First-principles data

βII-Li3VO4
functional: DFT-r2SCAN
density: 2.69 g/cm^3
formation energy ΔEcp relative to the most competing phases: -154 meV/atom
E_coh: 5.15 eV per atom